First-principles data

r2SCAN gives AlCa₂MnSe₅ (Cmc2₁) a mean on-site interatomic force constant (IFC) for Ca of 60 N/m, a mean on-site interatomic force constant (IFC) for Mn of 93 N/m, a mean on-site interatomic force constant (IFC) for Al of 169 N/m and a mean on-site interatomic force constant (IFC) for Se of 95 N/m.
r2SCAN+rVV10 gives Ag₂Ba₂HfSe₅ (C2/m) an ω_max of 212 cm-1, a highest LO phonon frequency at Γ of 211 cm-1, a first moment of the normalized phonon density of states of 109 cm-1, a Debye temperature from the mean lattice vibrational frequency of 210 K, a largest phonon band gap of 0 cm-1 and an E_ZPE of 20.4 meV atom⁻¹.
r2SCAN + spin-orbit coupling gives mobile electrons in Ba₂LaO₆Ta (C2/m) a Seebeck coefficient at 900 K and a carrier concentration of 1e+18 cm⁻³ of -742 uV/K, a Seebeck coefficient at 900 K and a carrier concentration of 1e+19 cm⁻³ of -544 uV/K, a Seebeck coefficient at 900 K and a carrier concentration of 1e+20 cm⁻³ of -348 uV/K and a Seebeck coefficient at 900 K and a carrier concentration of 1e+21 cm⁻³ of -167 uV/K.
PBEsol+U gives BaFe₄O₈Sr (P3̄1m) a static relative permittivity of 24.1.
r2SCAN predicts that BiGaO₃ (Pmc2₁) (remark: signs depend on the cell's orientation) has a piezoelectric strain coefficient d15 of 82.5 pC/N, a piezoelectric strain coefficient d24 of 26.3 pC/N, a piezoelectric strain coefficient d31 of -7.4 pC/N, a piezoelectric strain coefficient d32 of 4.3 pC/N and a piezoelectric strain coefficient d33 of 22.8 pC/N.
r2SCAN gives monoclinic strontium carbide a static relative permittivity of 8.5.
PBEsol + spin-orbit coupling gives LaPdTl (P6̄2m) a Tc with μ* = 0.10 of 1.7 K and a Tc with μ* = 0.16 of 0.62 K.
r2SCAN+U predicts that Ba4FeTaO8 (Cmmm) has an ω_max of 771 cm-1, a first moment of the normalized phonon density of states of 267 cm-1, a Debye temperature from the mean lattice vibrational frequency of 511 K, a largest phonon band gap of 61 cm-1, an E_ZPE of 49.6 meV atom⁻¹ and an isochoric specific heat capacity (298 K) of 0.324 J/g·K.